{"formula": "α-cristobalite SiO2(101) with 4.9 single silanols per nm²", "case": "O atom (in C4H9AlO; bonded to C and Al; accepting an H bond from O) of the adsorbed product of the step O-AlMe(OiPr)* + H → O-AlMe(OCMe2)* + H2 (earlier: AlMe2(OiPr) monomer binds at O-H and loses Me as CH4), coverage 0.61 per nm²", "xc": "r2SCAN on r2SCAN+rVV10 geometries", "remark": "the product may have lower forms", "ground-state QTAIM charge of O [e]": -1.39, "Bader charge on core-ionised O, counting the hole's positive charge [e]": -0.79, "adsorbate's uptake of Bader electrons in response to core ionisation (overstates the charge transfer)": 0.12}
{"formula": "metal-insulator-metal stack (amorphous Al2O3, TaN(001) electrodes, O excess of 4.8 atoms/nm²)", "case": "O atom (bonded to 4 Al at 1.82 to 1.96 Å; 4.3 Å into the amorphous Al2O3 from the electrode's outer plane) in a stack", "xc": "DFT-r2SCAN", "remark": "one small model of the interface; the stack has a lower, rebuilt form", "ground-state QTAIM charge of O [e]": -1.74, "electron gain on the core-hole atom in bands within about 1 eV of the Fermi level": 0.00}
{"formula": "monoclinic HfO2(-111) hydroxylated to 2.3 bridged and 2.3 terminal OH groups/nm²", "case": "O atom (bonded to H and C; donating an H bond to O) of intact adsorbed acetic acid, surface coverage 0.76 nm⁻²", "xc": "r2SCAN on r2SCAN+rVV10 geometries", "remark": "at best metastable, as a reacted form is lower", "ground-state QTAIM charge of O [e]": -1.24, "Bader charge on core-ionised O, counting the hole's positive charge [e]": -0.71, "adsorbate's uptake of Bader electrons in response to core ionisation (overstates the charge transfer)": 0.18}
{"formula": "gaseous ethoxytrimethylsilane (SiMe3(OEt))", "case": "O atom (bonded to C and Si), in the isolated-molecule limit", "xc": "r2SCAN on r2SCAN+rVV10 geometries", "ground-state QTAIM charge of O [e]": -1.40, "Bader charge on core-ionised O, counting the hole's positive charge [e]": -0.78}